Simulation summary

adsorbate-free W(110) surface, ordered monolayer of the carboxylic acid C13H26O2 (R-COOH → RCOO* + ½ H2, R = dodecyl), areal density 4.04 nm⁻², 2-molecule supercell
functional: rev-vdW-DF2
remark: this kind of calculation missed its lab check
monolayer thickness d between the uppermost atoms of the uncoated substrate and of the molecules, neglecting H: 13.9 angstrom

adsorbate-free Cu(100) surface, ordered monolayer of the phosphonic acid C12H27O3P (R-PO(OH)2 → RPO3H* + ½ H2, R = dodecyl), areal density 5.26 nm⁻², 2-molecule supercell
functional: rev-vdW-DF2
remark: this kind of calculation missed its lab check; a proton has passed between the heads, so the equation gives their average form
monolayer thickness d between the uppermost atoms of the uncoated substrate and of the molecules, neglecting H: 17.3 angstrom